{"compound": "Ca3In2As4", "space_group": "C2/m", "method": "r²SCAN", "remark": "doubtful", "hole mass (harmonic mean over directions) [m_e]": 0.289}
{"compound": "RbInP", "space_group": "C2/m", "method": "optPBE-vdW", "hole mass (harmonic mean over directions) [m_e]": 0.521}
{"compound": "TeAsCl", "space_group": "P63mc", "system": "sheet, 2 layers", "method": "r²SCAN+rVV10", "hole mass (harmonic mean over directions) [m_e]": 0.829}
{"compound": "rhombohedral WSTe", "space_group": "R3m, No. 160", "system": "free-standing 2D crystal, 2 layers", "method": "r²SCAN+rVV10+SOC", "hole mass (harmonic mean over directions) [m_e]": 0.502}